According to PET-MAD-S 1.6 (machine-learned potential), ZrPt2Ga in P63/mmc has a bulk modulus B of 173 GPa.
According to GGA-PBEsol, LaAg₅ intermetallic in #216 has a νH of 0.361, a polycrystalline longitudinal sound velocity of 3.763 km s⁻¹, a speed of sound (shear waves, polycrystal) of 1.754 km s⁻¹ and a θD from elastic constants of 217.8 K.